Hf7As4 (C2/m), interstitial O
functional: r²SCAN
binding energy of one added O atom: 4.55 eV
volume that one added O atom takes up: 8.9 Å³
change of the cell's net moment with one O atom added: -3.57 μB

Fe11O12 (P-1), native O interstitial (O_i)
functional: r2SCAN+U
binding energy of one added O atom: -0.54 eV
volume that one added O atom takes up: 22.4 Å³
change of the cell's net moment with one O atom added: 0.00 μB

Ta3Ga2N (P4132), interstitial O
functional: PBEsol
binding energy of one added O atom: 1.42 eV
volume that one added O atom takes up: 9.6 Å³
change of the cell's net moment with one O atom added: 0.00 μB

Nb2C (Pnma), O at an interstitial site (O_i)
functional: r²SCAN
binding energy of one added O atom: 3.39 eV
volume that one added O atom takes up: 1.9 Å³
change of the cell's net moment with one O atom added: 0.00 μB

Cu4Si (I4/m), O at an interstitial site (O_i)
functional: r²SCAN
binding energy of one added O atom: 0.59 eV
volume that one added O atom takes up: 12.6 Å³
change of the cell's net moment with one O atom added: 0.00 μB

Fe7Ni5 (Cmmm), interstitial O
functional: r²SCAN
binding energy of one added O atom: 1.22 eV
volume that one added O atom takes up: 9.0 Å³
change of the cell's net moment with one O atom added: 0.57 μB

Sr5La5CuNi4O20 (P1), interstitial O
functional: r²SCAN
binding energy of one added O atom: -0.72 eV
volume that one added O atom takes up: 10.1 Å³
change of the cell's net moment with one O atom added: 0.00 μB
size of the change of volume on adding one O atom: 10.1 Å³

Sc2InN (P6_3/mmc), O at an interstitial site (O_i)
functional: r²SCAN
binding energy of one added O atom: 4.31 eV
volume that one added O atom takes up: 8.6 Å³
change of the cell's net moment with one O atom added: 0.00 μB

Rh17S15 (Pm-3m), interstitial O
functional: revTPSS
binding energy of one added O atom: -0.04 eV
volume that one added O atom takes up: 3.8 Å³
change of the cell's net moment with one O atom added: 0.00 μB

IrZn15 (P-6m2), interstitial O
functional: r²SCAN
binding energy of one added O atom: 1.68 eV
volume that one added O atom takes up: 13.1 Å³
change of the cell's net moment with one O atom added: 0.00 μB

Zr5RuSb2 (I4/mcm), O at an interstitial site (O_i)
functional: r²SCAN
binding energy of one added O atom: 5.42 eV
volume that one added O atom takes up: 9.0 Å³

Ba2Zn2P3 (C2/m), interstitial O
functional: r2SCAN+rVV10
binding energy of one added O atom: 3.07 eV
volume that one added O atom takes up: 3.6 Å³
change of the cell's net moment with one O atom added: 0.00 μB